First-principles data

When an O atom (bonded to 2 In and 2 Ga at 1.86 to 2.50 Å) in melt-quenched amorphous InGaZnO$_4$ (quench rate 270 K/ps) (pristine, quenched model 2) is calculated with LAK on r²SCAN geometries (remark: such values missed their lab check; a learned potential made the glass), the electric quadrupole coupling constant C_Q of the O-17 nucleus is 3.51 MHz.